Computed values

PET-MAD-S 1.6 (machine-learned potential) gives In2AlAs2Sb (P3m1) (at 2 GPa) (remark: without LO-TO splitting) a highest Γ-point phonon frequency of 332 cm⁻¹.
DFT (PBEsol) gives WSi (P-6m2) (remark: without LO-TO splitting) a highest Γ-point phonon frequency of 412 cm⁻¹.
DFT (PBEsol) predicts that an atomically thin sheet of HfNI (remark: without LO-TO splitting) has a highest Γ-point phonon frequency of 642 cm⁻¹.
PET-OMAD-S (machine-learned potential) gives YSc4N5 (R-3m, No. 166) (remark: without LO-TO splitting) a highest Γ-point phonon frequency of 644 cm⁻¹.
PET-MAD-S 1.6 (machine-learned potential) gives LaY4N5 (R-3m, No. 166) (+2% (0001) biaxial strain, out-of-plane dimension fixed) (remark: without LO-TO splitting) a highest Γ-point phonon frequency of 527 cm⁻¹.
DFT (PBEsol) gives Ca2AsCl (P3m1, No. 156) (remark: without LO-TO splitting) a highest Γ-point phonon frequency of 250 cm⁻¹.
CHGNet 0.3.0 (machine-learned potential) predicts that NiAs-type NbS ((0001) biaxial strain, ε = +2%) (remark: without LO-TO splitting) has a highest Γ-point phonon frequency of 218 cm⁻¹.
DFT (PBE) predicts that LaYAlGaO6 (R3, No. 146) (remark: without LO-TO splitting) has a highest Γ-point phonon frequency of 690 cm⁻¹.
PET-OMAD-S (machine-learned potential) gives ordered Sc0.5In0.5N (R-3m, No. 166) ((0001) biaxial strain, ε = -2.4%) (remark: without LO-TO splitting) a highest Γ-point phonon frequency of 605 cm⁻¹.
DFT (PBEsol) gives CsCl-type TiZn ((001) biaxial strain, ε = -0.8%) (remark: without LO-TO splitting) a highest Γ-point phonon frequency of 235 cm⁻¹.
DFT (PBEsol) gives KPbAs (P42/mmc) (remark: without LO-TO splitting) a highest Γ-point phonon frequency of 302 cm⁻¹.
DFT (PBE) predicts that ordered InP0.5As0.5 (P-4m2, No. 115) (pressure: 2 GPa) (remark: without LO-TO splitting) has a highest Γ-point phonon frequency of 296 cm⁻¹.
MACE-MPA-0 (machine-learned potential) predicts that ordered AlP0.5As0.5 (P3m1, No. 156) (+3% (0001) biaxial strain, out-of-plane dimension fixed) (remark: without LO-TO splitting) has a highest Γ-point phonon frequency of 357 cm⁻¹.
PBE+D3(BJ) predicts that TaSe2 (P63/mmc) (+1.5% biaxial strain in the (0001) plane) (remark: without LO-TO splitting) has a highest Γ-point phonon frequency of 255 cm⁻¹.
SevenNet-l3i5 (machine-learned potential) gives HfZr4O10 (I4/m) (+0.5% biaxial strain in the (100) plane) (remark: without LO-TO splitting) a highest Γ-point phonon frequency of 619 cm⁻¹.
DFT (PBE) gives TlCl (Fm-3m, No. 225) (remark: without LO-TO splitting) a highest Γ-point phonon frequency of 62 cm⁻¹. Experimentally, TlCl (Pm-3m) has a zone-centre TO phonon of 63 cm⁻¹ (infrared reflectivity oscillator fit).